r2SCAN meta-GGA gives the Zr2CN(11-20) surface (#166) (8.2 Å thick) an average distance from each atom to its closest neighbor of 2.213 Å, a film thickness t from the outermost nuclear positions of 6.511 Å and a shortest interatomic distance d_min of 2.170 Å.
DFT (PBE) predicts that the Mo2WNb2(101) surface (#139) (9.4 Å thick) has an average distance from each atom to its closest neighbor of 2.655 Å, a film thickness t from the outermost nuclear positions of 8.416 Å and a shortest interatomic distance d_min of 2.555 Å.
DFT (PBEsol) gives the GaZrCo2 Heusler alloy(110) surface (8.5 Å thick) an average distance from each atom to its closest neighbor of 2.499 Å, a film thickness t from the outermost nuclear positions of 6.490 Å and a shortest interatomic distance d_min of 2.428 Å.
DFT-LDA predicts that the ZnMg2O3(100) surface (#11) (10.2 Å thick) has an average distance from each atom to its closest neighbor of 1.965 Å, a film thickness t from the outermost nuclear positions of 9.176 Å and a shortest interatomic distance d_min of 1.873 Å.
DFT (PBE) predicts that the CoTe(11-20) surface (#194) (3.9 Å thick) has an average distance from each atom to its closest neighbor of 2.519 Å, a film thickness t from the outermost nuclear positions of 2.592 Å and a shortest interatomic distance d_min of 2.519 Å.
PBE+D3(BJ) predicts that an atomically thin sheet of ordered InSe0.5S0.5 (#160) (3 monolayers) has an average distance from each atom to its closest neighbor of 2.593 Å, a vertical height h between the lowest and highest atoms of 21.61 Å and an average layer-to-layer distance of 8.169 Å.
DFT (PBE) gives the (11-20) surface of K5Cl4Br (R-3m) (6.8 Å film) an average distance from each atom to its closest neighbor of 3.150 Å, a film thickness t from the outermost nuclear positions of 4.791 Å and a shortest interatomic distance d_min of 3.110 Å.
DFT (PBE) predicts that the (100) surface of CaPd2As2 (I4/mmm) (6.5 Å film) has an average distance from each atom to its closest neighbor of 2.606 Å, a film thickness t from the outermost nuclear positions of 4.787 Å and a shortest interatomic distance d_min of 2.464 Å.
DFT (PBE) gives the FeSi-type RhSi(001) surface (7.1 Å thick) an average distance from each atom to its closest neighbor of 2.436 Å, a film thickness t from the outermost nuclear positions of 5.360 Å and a shortest interatomic distance d_min of 2.419 Å.
r2SCAN meta-GGA predicts that the Cu2SrSb2(100) surface (#129) (4.5 Å thick) has an average distance from each atom to its closest neighbor of 2.674 Å, a film thickness t from the outermost nuclear positions of 2.954 Å and a shortest interatomic distance d_min of 2.550 Å.
DFT (PBEsol) predicts that the (110) surface of half-Heusler LuNiSb (F-43m) (4.4 Å film) has an average distance from each atom to its closest neighbor of 2.492 Å, a film thickness t from the outermost nuclear positions of 2.317 Å and a shortest interatomic distance d_min of 2.422 Å.
DFT (PBEsol) predicts that the AlGaInAs3(010) surface (#44) (8.2 Å thick) has an average distance from each atom to its closest neighbor of 2.481 Å, a film thickness t from the outermost nuclear positions of 6.785 Å and a shortest interatomic distance d_min of 2.429 Å.
DFT (PBEsol) gives the ScBSe3(100) surface (#119) (7.2 Å thick) an average distance from each atom to its closest neighbor of 2.204 Å, a film thickness t from the outermost nuclear positions of 8.865 Å and a shortest interatomic distance d_min of 2.032 Å.
DFT (PBEsol) gives the FeNi(100) surface (#5) (6.0 Å thick) an average distance from each atom to its closest neighbor of 2.429 Å, a film thickness t from the outermost nuclear positions of 4.126 Å and a shortest interatomic distance d_min of 2.418 Å.
DFT (PBE) gives the (001) surface of ReP3 (Pnma) (10.3 Å film) an average distance from each atom to its closest neighbor of 2.264 Å, a film thickness t from the outermost nuclear positions of 9.713 Å and a shortest interatomic distance d_min of 2.162 Å.
DFT (PBEsol) predicts that the (110) surface of α-MoSi2 (I4/mmm) (6.8 Å film) has an average distance from each atom to its closest neighbor of 2.551 Å, a film thickness t from the outermost nuclear positions of 4.487 Å and a shortest interatomic distance d_min of 2.513 Å.
DFT (PBEsol) predicts that the (001) surface of NbW2Si6 (Fmmm) (20.5 Å film) has an average distance from each atom to its closest neighbor of 2.590 Å, a film thickness t from the outermost nuclear positions of 18.38 Å and a shortest interatomic distance d_min of 2.509 Å.
DFT (PBEsol) gives the TeSe(110) surface (#123) (17.2 Å thick) an average distance from each atom to its closest neighbor of 2.821 Å, a film thickness t from the outermost nuclear positions of 14.52 Å and a shortest interatomic distance d_min of 2.753 Å.
DFT (PBE) predicts that the ZrGeTe4(110) surface (#36) (7.7 Å thick) has an average distance from each atom to its closest neighbor of 2.742 Å, a film thickness t from the outermost nuclear positions of 7.542 Å and a shortest interatomic distance d_min of 2.586 Å.
PBE+D3(BJ) gives an atomically thin sheet of ZnSnTe2 (#160) (2 monolayers) an average distance from each atom to its closest neighbor of 2.713 Å, a vertical height h between the lowest and highest atoms of 13.31 Å and an average layer-to-layer distance of 8.229 Å.
DFT (PBE) gives the (10-10) surface of Sc2AlN3 (P-3m1) (10.8 Å film) an average distance from each atom to its closest neighbor of 2.037 Å, a film thickness t from the outermost nuclear positions of 9.474 Å and a shortest interatomic distance d_min of 1.892 Å.
DFT (PBEsol) gives the 2H-ZnS(11-20) surface (5.7 Å thick) an average distance from each atom to its closest neighbor of 2.264 Å, a film thickness t from the outermost nuclear positions of 4.023 Å and a shortest interatomic distance d_min of 2.237 Å.
DFT (PBE) gives the rock-salt ZrN(001) surface (11.5 Å thick) an average distance from each atom to its closest neighbor of 2.254 Å, a film thickness t from the outermost nuclear positions of 9.323 Å and a shortest interatomic distance d_min of 2.186 Å.
rev-vdW-DF2 predicts that an atomically thin sheet of BP (#187) (4 monolayers) has an average distance from each atom to its closest neighbor of 1.855 Å, a vertical height h between the lowest and highest atoms of 10.81 Å and an average layer-to-layer distance of 3.600 Å.